DFT results

With r²SCAN, we obtain for a (101) slab of tetragonal strontium niobium oxide (Sr$_{2}$NbO$_{4}$) (space group No. 139) (remark: on (101), next to Nb and Sr) a dissociative chemisorption energy of H$_{2}$ with fragments on neighbouring sites at the r²SCAN level of -2.59 eV.

With r²SCAN, we obtain for the (010) perovskite CdVO$_{3}$ surface (remark: on the CdO side of (010), next to Cd and O) a dissociative chemisorption energy of H$_{2}$ with fragments on neighbouring sites at the r²SCAN level of -0.78 eV.

Calculations on the (121) surface of Nb2NiSi2 (space group Immm) with r²SCAN (remark: on (121), next to Nb, Ni and Si) yield a dissociative chemisorption energy of H$_{2}$ with fragments on neighbouring sites at the r²SCAN level of -0.69 eV.

Calculations on a (0001) slab of hexagonal Mg$_{7}$Ga intermetallic (space group No. 187) with r²SCAN (remark: on the Mg3Ga side of (0001), next to Ga and Mg) yield a dissociative chemisorption energy of H$_{2}$ with fragments on neighbouring sites at the r²SCAN level of -0.09 eV.

Calculations on a (100) slab of tetragonal manganese zinc gallium nitride (Mn$_{6}$ZnGaN$_{2}$) (space group No. 123) with r²SCAN (remark: on the Mn2ZnGa side of (100), next to Mn and Zn) yield a dissociative chemisorption energy of H$_{2}$ with fragments on neighbouring sites at the r²SCAN level of -0.05 eV.

With r²SCAN, we obtain for the (0001) zirconium thallium carbide MAX phase surface (remark: on the Zr side of (0001), next to Zr) a dissociative chemisorption energy of H$_{2}$ with fragments on neighbouring sites at the r²SCAN level of -2.59 eV.

Calculations on the (010) gadolinium aluminate perovskite surface with r²SCAN (remark: on (010), next to Gd and O) yield a dissociative chemisorption energy of H$_{2}$ with fragments on neighbouring sites at the r²SCAN level of -0.40 eV.

Calculations on a (130) slab of orthorhombic zirconium zinc nitride (Zr$_{3}$ZnN) (space group No. 63) with r²SCAN (remark: on (130), next to Zn and Zr) yield a dissociative chemisorption energy of H$_{2}$ with fragments on neighbouring sites at the r²SCAN level of -1.79 eV.

Calculations on the (0 0 1) surface plane of holmium cobalt germanide (HoCo2Ge2) (space group I4/mmm) with r²SCAN (remark: on the Ho side of (001), next to Ho) yield a dissociative chemisorption energy of H$_{2}$ with fragments on neighbouring sites at the r²SCAN level of -0.42 eV.

Calculations on the (100) surface of HfTe2 (space group Fd-3m) with r²SCAN (remark: on (100), nearest to Hf and Te) yield a dissociative chemisorption energy of H$_{2}$ with fragments on neighbouring sites at the r²SCAN level of 0.48 eV.

Calculations on the (110) B2 SrCd surface with r²SCAN (remark: on (110), next to Cd and Sr) yield a dissociative chemisorption energy of H$_{2}$ with fragments on neighbouring sites at the r²SCAN level of -0.79 eV.

Calculations on a (0001) slab of hexagonal lutetium indium nitride (Lu$_{4}$InN$_{3}$) (space group No. 194) with r²SCAN (remark: on the Lu side of (0001), next to Lu) yield a dissociative chemisorption energy of H$_{2}$ with fragments on neighbouring sites at the r²SCAN level of -2.43 eV.

Calculations on a (0001) slab of hexagonal yttrium tin nitride (Y$_{4}$SnN$_{3}$) (space group No. 194) with r²SCAN (remark: on the Y side of (0001), next to Y) yield a dissociative chemisorption energy of H$_{2}$ with fragments on neighbouring sites at the r²SCAN level of -2.49 eV.

With r²SCAN, we obtain for the (110) surface of LiAlSi (space group F-43m) (remark: on (110), next to Al, Li and Si) a dissociative chemisorption energy of H$_{2}$ with fragments on neighbouring sites at the r²SCAN level of -0.24 eV.

With r²SCAN, we obtain for a (0001) slab of trigonal NaMg$_{3}$Al$_{8}$ intermetallic (space group No. 156) (remark: on the first side of (0001), nearest to Al) a dissociative chemisorption energy of H$_{2}$ with fragments on neighbouring sites at the r²SCAN level of -0.02 eV.

Calculations on the (010) monoclinic Ag$_{2}$CdSiTeS$_{3}$ surface (space group No. 8) with r²SCAN (remark: on (010), next to Ag, Cd and S) yield a dissociative chemisorption energy of H$_{2}$ with fragments on neighbouring sites at the r²SCAN level of -0.05 eV.

Calculations on the (301) surface of FeNi8 (space group I4/mmm) with r²SCAN (remark: on (301), next to Fe and Ni) yield a dissociative chemisorption energy of H$_{2}$ with fragments on neighbouring sites at the r²SCAN level of -1.12 eV.

With r²SCAN, we obtain for a (11-20) slab of hexagonal zirconium cobalt arsenide (Zr$_{6}$CoAs$_{2}$) (space group No. 189) (remark: on the second side of (11−20), next to Zr) a dissociative chemisorption energy of H$_{2}$ with fragments on neighbouring sites at the r²SCAN level of -2.13 eV.

With r²SCAN, we obtain for a (010) slab of orthorhombic CaNiGa$_{4}$ intermetallic (space group No. 63) (remark: on (010), next to Ga) a dissociative chemisorption energy of H$_{2}$ with fragments on neighbouring sites at the r²SCAN level of 0.02 eV.

With r²SCAN, we obtain for a (312) slab of monoclinic Fe$_{5}$Ni$_{7}$ intermetallic (space group No. 12) (remark: on (312), next to Fe and Ni) a dissociative chemisorption energy of H$_{2}$ with fragments on neighbouring sites at the r²SCAN level of -1.17 eV.

With r²SCAN, we obtain for the (010) perovskite calcium ruthenium trioxide surface (remark: on the CaO side of (010), next to Ca and O) a dissociative chemisorption energy of H$_{2}$ with fragments on neighbouring sites at the r²SCAN level of -0.08 eV.

With r²SCAN, we obtain for the (110) surface of BeGeAs2 (space group I-42d) (remark: on (110), next to As and Ge) a dissociative chemisorption energy of H$_{2}$ with fragments on neighbouring sites at the r²SCAN level of -1.04 eV.

Calculations on a (31-2) slab of monoclinic hafnium zirconium nitride (Hf$_{3}$Zr$_{2}$N$_{4}$) (space group No. 12) with r²SCAN (remark: on (31−2), next to Hf and Zr) yield a dissociative chemisorption energy of H$_{2}$ with fragments on neighbouring sites at the r²SCAN level of -1.16 eV.

Calculations on a (130) slab of orthorhombic yttrium aluminum silicide (YAlSi) (space group No. 63) with r²SCAN (remark: on (130), next to Al, Si and Y) yield a dissociative chemisorption energy of H$_{2}$ with fragments on neighbouring sites at the r²SCAN level of -0.51 eV.

With r²SCAN, we obtain for the (131) surface of MnCoB3 (space group Cmcm) (remark: on (131), next to B and Co) a dissociative chemisorption energy of H$_{2}$ with fragments on neighbouring sites at the r²SCAN level of -0.98 eV.

Calculations on the (100) surface of orthorhombic ZnSiN2 (space group Pna21) with r²SCAN (remark: on (100), next to N and Zn) yield a dissociative chemisorption energy of H$_{2}$ with fragments on neighbouring sites at the r²SCAN level of -1.41 eV.

Calculations on the (001) surface of Ta6Mo5Fe (space group Immm) with r²SCAN (remark: on the TaMo side of (001), next to Mo and Ta) yield a dissociative chemisorption energy of H$_{2}$ with fragments on neighbouring sites at the r²SCAN level of -1.79 eV.

With r²SCAN, we obtain for a (011) slab of orthorhombic sodium silver germanide (NaAgGe) (space group No. 44) (remark: on the NaGe side of (011), next to Ge) a dissociative chemisorption energy of H$_{2}$ with fragments on neighbouring sites at the r²SCAN level of -0.35 eV.

With r²SCAN, we obtain for a (0001) slab of hexagonal scandium tin nitride (Sc$_{4}$SnN$_{3}$) (space group No. 194) (remark: on the Sc side of (0001), next to Sc) a dissociative chemisorption energy of H$_{2}$ with fragments on neighbouring sites at the r²SCAN level of -2.46 eV.

With r²SCAN, we obtain for a (001) slab of tetragonal strontium nickel oxide (Sr$_{3}$Ni$_{2}$O$_{6}$) (space group No. 139) (remark: on (001), next to O) a dissociative chemisorption energy of H$_{2}$ with fragments on neighbouring sites at the r²SCAN level of -2.68 eV.

Calculations on a (211) slab of cubic Cs$_{4}$Au$_{3}$ intermetallic (space group No. 220) with r²SCAN (remark: on the second side of (211), next to Cs) yield a dissociative chemisorption energy of H$_{2}$ with fragments on neighbouring sites at the r²SCAN level of 0.27 eV.

Calculations on a (011) slab of monoclinic La$_{6}$CoPd$_{2}$ intermetallic (space group No. 14) with r²SCAN (remark: on (011), next to La and Pd) yield a dissociative chemisorption energy of H$_{2}$ with fragments on neighbouring sites at the r²SCAN level of -1.15 eV.